r2SCAN predicts that a (001)-oriented slab of Al2AuZr (≈13-Å-thick layer with the outermost Al substituted by Ga, indices in the ordered crystal's lattice basis) has a work function of 4.49 eV.
r2SCAN predicts that the Hf4RuZn3 (110) surface (P4/mmm) (film thickness 9.2 Å) has a work function of 4.35 eV.
PBEsol predicts that the Co4Pt3 (100) surface (I4/mmm) (film thickness 4.0 Å) has a work function of 4.79 eV.
r2SCAN predicts that the CoGaMo (110) surface (I4mm) (film thickness 13.7 Å) has a work function of 4.50 eV.
LDA predicts that the Ir3Y2Zr (10-10) surface (P63/mmc) (film thickness 14.6 Å) has a work function of 3.06 eV.
r2SCAN predicts that a (0001)-oriented slab of Co3Ge2Zn2 (≈13-Å-thick layer with the outermost Zn substituted by Hg, indices in the ordered crystal's lattice basis) has a work function of 4.42 eV.
rVV10 predicts that a 2D sheet of S2Sb4SeTe3 (Cm) (3-layer-thick film) (remark: doubtful) has a work function of 6.12 eV.
HSE06 predicts that the C4SiTaZr2 (11-20) surface (P3m1) (film thickness 8.5 Å) has a work function of 3.11 eV.
r2SCAN gives the (001) surface of FeB-type LaSi (Pnma) (12.0 Å film) a work function of 3.15 eV.
HSE06 gives the AlIn3P4 (11-20) surface (R-3m) (film thickness 5.7 Å) a work function of 4.85 eV.
HSE06 gives the Cu8Ge (100) surface (I4/mmm) (film thickness 3.8 Å) a work function of 3.99 eV.
optB86b-vdW predicts that the (10-11) surface of V4W (R-3m) (10.6 Å film) has a work function of 3.94 eV.
SCAN+rVV10 gives the (11-20) surface of CoNi2InSb (P-6m2) (8.2 Å film) a work function of 4.61 eV.
HISS predicts that the (100) surface of Co3Pt4Ni (I4/mmm) (7.5 Å film) has a work function of 4.68 eV.
HSE06 gives the Al3Au2NiSc2Zr (010) surface (Amm2) (film thickness 6.2 Å) a work function of 3.49 eV.
GAM predicts that the Ni4Sn2YZn (11-20) surface (R-3m) (film thickness 10.5 Å) has a work function of 4.14 eV.
PBEsol predicts that the CaInMg (001) surface (Pnma) (film thickness 13.1 Å) has a work function of 3.21 eV.
r2SCAN+SOC gives the SSb2Sc3 (11-20) surface (P-3m1) (film thickness 3.9 Å) a work function of 3.77 eV.
HSE06+D3(BJ) predicts that a 2D sheet of Hf2S4Se2Ta (C2/m) (4-layer-thick film) has a work function of 5.17 eV.
r2SCAN predicts that the AsCu4 (110) surface (I4/m) (film thickness 12.3 Å) has a work function of 4.03 eV.
PBEsol predicts that a neutral vanadium-on-manganese antisite in a sheet of Mn3Te8V (36 atoms per supercell) has a work function of 4.68 eV.
rVV10 gives a 2D sheet of HfS2Te2Zr (C2/m) (1-layer) a work function of 5.11 eV.
PBEsol gives the CuZr8 (100) surface (I4/mmm) (film thickness 9.5 Å) a work function of 3.50 eV.
HSE06 gives the IrPZr2 (001) surface (P21/m) (film thickness 21.2 Å) a work function of 2.21 eV.
r2SCAN+rVV10 predicts that the (010) surface of MnPt2Zn8 (Immm) (10.5 Å film) (remark: not the ground state) has a work function of 4.47 eV.
N12-SX gives the BaMg3 (110) surface (Fm-3m) (film thickness 5.5 Å) a work function of 2.29 eV.
HSE06 gives the RuZr5 (110) surface (P4/mmm) (film thickness 6.9 Å) a work function of 3.77 eV.
r2SCAN gives the Al2WZn (100) surface (I-4m2) (film thickness 9.2 Å) a work function of 4.36 eV.
HSE06 gives the B2 RhZn (110) surface (film thickness 10.5 Å) a work function of 4.85 eV.
PBEsol predicts that the MgRhZr2 (110) surface (P4mm) (film thickness 4.6 Å) has a work function of 3.68 eV.
PBEsol gives the Ga2LaNi2Sc (10-10) surface (P-3m1) (film thickness 3.7 Å) a work function of 4.40 eV.
PBEsol predicts that the (0001) surface of Fe2Al (P-3m1) (5.1 Å film) has a work function of 4.54 eV.